First-principles data

| Compound | Space group | System | Theory | Result |
|---|---|---|---|---|
| Cu2HgSc2S5 | Cm | - | r²SCAN | mean distance d<sub>avg</sub> of the 4 nearest atoms from the Sc site 2.460 Å |
| MgCN<sub>2</sub> | R-3m, rhombohedral | uniaxial strain ε = -2% along [0001] | HSE06 | average Poisson strain 0.649 % |